rhombohedral ZnGa3ON3 (No. 160), temperature: 300, grain: 20 by r2SCAN meta-GGA => lattice thermal conductivity in its best direction at 300 K by the Boltzmann equation in r2SCAN 65.64 W/(m K), mean lattice thermal conductivity with one isotope of each element at 300 K by the Boltzmann equation in r2SCAN 65.23 W/(m K), share of the heat-carrying phonons' scattering that is by four-phonon collisions at 300 K by the Boltzmann equation in r2SCAN 6.5 %, free path beyond which half of the heat is carried at 300 K by the Boltzmann equation in r2SCAN 119.2 nm, lattice thermal conductivity along a at 300 K by the Boltzmann equation in r2SCAN 65.64 W/(m K), lattice thermal conductivity along b at 300 K by the Boltzmann equation in r2SCAN 65.64 W/(m K)
orthorhombic Cd9Ga4Te11 (No. 25) by r2SCAN+rVV10 => formation energy -0.43 eV/atom
cubic Rh4Zn3Al (No. 229) by DFT (PBEsol) => calculated band gap 0.00 eV
hexagonal Ba3Sr3Ag4Te14 (No. 176) by r2SCAN+rVV10 => formation energy -1.05 eV/atom
monoclinic MnVF4 (No. 10) by r2SCAN+U => formation energy -2.95 eV/atom
monoclinic Sc4Ti2C5 (No. 12) by r2SCAN meta-GGA => density 3.82 g/cm³, energy above competing phases 66 meV/atom, cohesive energy 6.48 eV/atom, states at Fermi level 0.11 per eV per atom
monoclinic Ga2O3, temperature: 300 by r2SCAN meta-GGA => lattice thermal conductivity in its best direction at 300 K by the Boltzmann equation in r2SCAN 22.61 W/(m K), mean lattice thermal conductivity with one isotope of each element at 300 K by the Boltzmann equation in r2SCAN 17.94 W/(m K), share of the heat-carrying phonons' scattering that is by four-phonon collisions at 300 K by the Boltzmann equation in r2SCAN 5.0 %, free path beyond which half of the heat is carried at 300 K by the Boltzmann equation in r2SCAN 76.3 nm, lattice thermal conductivity along a at 300 K by the Boltzmann equation in r2SCAN 13.31 W/(m K), lattice thermal conductivity along b at 300 K by the Boltzmann equation in r2SCAN 22.61 W/(m K) [experiment: thermal conductivity = 0.2 W/(cm K), or 20 W/(m K) (β)]
monoclinic BaIrO3 (No. 15) by r2SCAN, with independent particles => film's extinction coefficient k at 193 nm 1.13, film's refractive index n at 193 nm 2.27, thickness for an optical density of 3 at 193 nm 92 nm
monoclinic La2ScAlO6 (No. 14), (11-2) slab by r2SCAN meta-GGA => surface energy 1.26 J/m2
trigonal CuNiTe2 (No. 164) by r2SCAN meta-GGA => bulk modulus 91 GPa
monoclinic Hf5N2 (No. 15) by r2SCAN meta-GGA => formation energy -1.16 eV/atom
rhombohedral TlSn4 (No. 166) by r2SCAN meta-GGA => shear modulus 14 GPa, Young's modulus 37 GPa
tetragonal LiCaN4 (No. 123) by r2SCAN meta-GGA => shear modulus 49 GPa, Young's modulus 119 GPa
Mn2TiSi (Fm-3m) by PBEsol, Reuss's bound at 300 K => Reuss bulk modulus at 300 K by PBEsol 217.9 GPa
orthorhombic FeNi5 (No. 65) by r2SCAN meta-GGA => shear modulus 105 GPa, Young's modulus 271 GPa
monoclinic Li2BaGaAlO2N2 (No. 10), temperature: 300 by HSE06 hybrid DFT => lattice thermal conductivity along c at 300 K by the Boltzmann equation in HSE06 3.21 W/(m K)